Mg2SnSiN4 (I-4); PBE; Debye temperature ΘD from the average sound velocity: 613.6 K
ZrVCN (P4/mmm); PBEsol (remark: doubtful); Debye temperature ΘD from the average sound velocity: 773.1 K